| Formula | Space group | System | Theory | Remark | Result |
|---|---|---|---|---|---|
| ordered Hf0.5Ti1.5P | No. 107 | (100)-oriented surface, 7.2 Å thick film | DFT (PBEsol) | - | work function φ 3.8 eV |
| La2Zn2In | No. 127 | (100)-oriented surface, 14.4 Å thick film | HSE06 hybrid DFT | doubtful: it includes the strain energy of another functional's geometry | specific surface energy 0.9 J m-2 |